With SevenNet-0 (machine-learned potential), we obtain for BaNi2Pb2O7 [#139] (remark: not the ground state; without LO-TO splitting) a top optical phonon of 548 cm⁻¹. Calculations on Na2ZnSnS4 [#121] with DFT-r2SCAN yield a hole mass (harmonic mean over directions) of 1.580 m_e. Calculations on 1T-PdSe2 [P-3m1] (-1% uniaxial strain along [0001]) with DFT-HSE06 yield a density of states within about 0.2 eV of the Fermi level of 0.298 states/eV per atom, a mean Fermi velocity of 5.204 10⁵ m/s, an energy relative to the unstrained cell of 0.377 meV/atom and a uniaxial stress, positive in tension of -0.222 GPa. With DFT-r2SCAN, we obtain for RbKCsRhH6 [#156] a volume of 23 Å³ per atom. With revTPSS, we obtain for Ba2LaBiO6 [#148] a volume of 17 Å³ per atom. With DFT-HSE06, we obtain for SrY2P [#166] (remark: doubtful: it includes the strain energy of another functional's geometry) an energy of formation of -0.8 eV per atom. Calculations on GaAlPSb [#24] with MACE-MPA-0 (machine-learned potential) yield an elastic Debye temperature of 320.4 K. Calculations on Zn3CdO2SeS [#1] with DFT-r2SCAN (remark: doubtful) yield a hole mass (harmonic mean over directions) of 0.424 m_e. With DFT-PBEsol, we obtain for SrYF5 [#2] a volume of 17 Å³ per atom. Calculations on Be2LiGaSe4 [#121] with revTPSS yield a volume of 20 Å³ per atom. Calculations on RbTlBa2Br6 [R3] with DFT-r2SCAN yield an energy of formation of -2.2 eV per atom. Calculations on AgZnSO4F [#15] with SevenNet-l3i5 (machine-learned potential) yield a shear modulus (Hill average) of 14.77 GPa, a Young's modulus (Hill average) of 41.04 GPa, a Poisson's ratio (Hill average) of 0.390, a longitudinal speed of sound in a polycrystal of 4.184 km/s, a transverse speed of sound in a polycrystal of 1.780 km/s and an elastic Debye temperature of 255.8 K. Calculations on AlInGa2P3As [#8] with DFT-HSE06 yield a volume of 22 Å³ per atom. With DFT-PBEsol, we obtain for RbK4AgO2Te [P4/mmm] (remark: doubtful) a hole mass (harmonic mean over directions) of 1.945 m_e. Calculations on CsBe4P2As [#123] with DFT-PBEsol yield a shear modulus (Hill average) of 40.83 GPa, a Young's modulus (Hill average) of 97.74 GPa, an elastic constant C11 of 145.2 GPa, an elastic constant C12 of 8.14 GPa and an elastic constant C13 of 25.09 GPa. Calculations on CsHO [#36] with GW (G₀W₀@PBE) yield a computed smallest direct gap of 5.936 eV. Calculations on Sc2S3 (scandium(III) sulfide) [#148] (at 1 GPa) with DFT-PBEsol yield a lowest optical phonon at the zone centre (negative if imaginary) of 123.9 cm⁻¹, a mean electronic relative permittivity of 8.365, a long-wavelength refractive index (mean over directions) of 2.892 and a birefringence (extraordinary less ordinary index) of -0.128. With DFT (LDA), we obtain for Ru5Cu3 [P-6m2] a density of states within about 0.2 eV of the Fermi level of 0.714 states/eV per atom. With DFT-PBEsol, we obtain for In3P2 [R-3m] (remark: without LO-TO splitting) a top optical phonon of 230 cm⁻¹. Calculations on InGaAl2Sb4 [Amm2] with DFT-r2SCAN yield an energy of formation of -0.2 eV per atom. Calculations on SrCa3SiGeO8 [#5] with DFT-HSE06 yield an energy of formation of -2.9 eV per atom. Calculations on CdHgZn5Te7 [#160] with MACE-MPA-0+D3(BJ) (machine-learned potential) yield a bulk modulus of 48 GPa. With DFT-r2SCAN, we obtain for TaZr3C4 [#221] a density of states within about 0.2 eV of the Fermi level of 0.193 states/eV per atom. Calculations on Sb2SSe2 [C2/m] with MACE-MPA-0+D3(BJ) (machine-learned potential) (remark: doubtful: it relaxed to a cell whose proportions differ from the given one's by over 8%) yield a bulk modulus of 21 GPa. Calculations on Ca2HgCuP2 [#187] with DFT-HSE06 yield a bulk modulus of 60 GPa. Calculations on Ta2WN3 [#38] with DFT-r2SCAN yield an electron-phonon coupling constant λ of 0.897 and an electrons' mean free path at 300 K of 3.932 nm. With DFT-PBEsol, we obtain for Cu2ZnSiS2Te2 [#5] (+0.75% biaxial strain in the (001) plane) an energy relative to the unstrained cell of 0.807 meV/atom and a mean in-plane stress, positive in tension of 0.801 GPa. Calculations on V2MoFe [#225] with SevenNet-0 (machine-learned potential) yield a lowest optical phonon at the zone centre (negative if imaginary) of 50.91 cm⁻¹. With DFT-PBEsol, we obtain for Zr4TiGa [#123] a bulk modulus of 106 GPa. Calculations on TaSi [#62] with LDA (VWN) yield a density of states within about 0.2 eV of the Fermi level of 0.538 states/eV per atom. With HISS+SOC, we obtain for BeCd2Te3 [P3m1] a computed smallest direct gap of 1.957 eV. With r²SCAN+rVV10+SOC, we obtain for MgIn2GeN4 [#121] an energy of formation of -0.4 eV per atom.